We ran r²SCAN molecular dynamics on the Si primary knock-on atom (PKA) in Si<sub>3</sub>N<sub>4</sub> (beta-Si<sub>3</sub>N<sub>4</sub> lattice, 182-atom simulation box at 0 K, single 39.1 eV recoil event from a site 4-fold coordinated by N, roughly 3° off [11-20], 25° off head-on with a bonded neighbor, N atom 1.6 Å along and 0.7 Å off the launch line) and found that its distance of the primary knock-on atom (PKA) from its initial position at 36.65 fs is 2.55 Å, its distance of the primary knock-on atom (PKA) from its initial position at 56.15 fs is 2.44 Å, its distance of the primary knock-on atom (PKA) from its initial position at 82.54 fs is 1.75 Å, its distance of the primary knock-on atom (PKA) from its initial position at 123.12 fs is 0.40 Å, its distance of the primary knock-on atom (PKA) from its initial position at 186 fs is 0.79 Å and its distance of the primary knock-on atom (PKA) from its initial position at 276.76 fs is 0.78 Å.